First-principles data

* product complex of the gas-phase reaction Si(OCH3)3(CH2CH2CH3) + SiF(OH)(OSiH3)2 → Si(OCH3)2(CH2CH2CH3)(OSiF(OSiH3)2) + CH3OH, singlet; second reactant: a molecular model of a silanol beside a fluoride; surface modeled: silica: PBE0-D3(BJ)//ωB97X-D3(BJ) (remark: not checked against measurements) H_rel (298 K, separated reactants as zero) -74.5 kJ mol⁻¹
* HfO2 (space group Pca21), missing hafnium atom (VHf), charge-state-specific ground-state geometry: r²SCAN (remark: a doubtful state; not checked against measurements) lowest principal value of the defect elastic dipole, q = -4, Fermi energy at the valence-band maximum (expansion positive) 7.2 eV, intermediate principal value of the elastic dipole tensor (positive = expansive) for charge state -4, Fermi level at the VBM 19.1 eV, highest principal component of the elastic dipole tensor, P_max (charge state -4, Fermi level at the valence band maximum, positive for expansion of the host) 19.8 eV
* the gas-phase dissociative electron attachment e⁻ + CBr3 → CBr2 + Br⁻: r²SCAN-D4//ωB97X-D3(BJ) (remark: not checked against measurements) 0 K thermochemical limit for the reaction -0.85 eV
* clean RuAl(110) slab, C atom (in C4F3; bonded to 2 F and C) of reacted hexafluorobutadiene (split into 3 × F (on Al and Ru) and C4F3 (on Al and Ru)), adsorbed at a surface density of 1.00 × 10¹⁴ per cm²: r²SCAN ΔSCF on r²SCAN+rVV10 geometries (remark: not checked against measurements; other products may be lower) chemical shift of the carbon 1s binding energy relative to C with 2 F and one C as neighbours in C4F6 vapour after adding the work function of the surface without adsorbate -3.28 eV, initial-state (IS) contribution to the C 1s core-electron binding energy (CEBE) shift from C coordinated by 2 F and one C in gaseous C4F6, corrected by adding the adsorbate-free substrate's work function 0.02 eV, final-state part of ΔBE(C 1s) vs. C bonded to 2 F and C in C4F6(g) (work function Φ of the adsorbate-free surface added) -3.30 eV